At the HSE06 on r2SCAN geometries level, slip by 1/2[1-10] on (111) in GaSb in F-43m (in the shuffle set, under 3% tensile strain along the plane's normal, counting the work against that constant stress) (remark: not checked against measurements; the cell has little or no gap) shows an unstable stacking fault energy γ_usf with in-plane relaxation also allowed of 1021 mJ/m².